When Ce substituting for La (19-fold site) in La2Ti2SiO9 (C2/m) (1 in 4) is calculated with DD-r2SCANH, the theoretical width of the largest electronic gap close to EF is 2.785 eV, the net μ_spin per cell is 1 μ_B and the maximum local spin moment is 0.965 μ_B.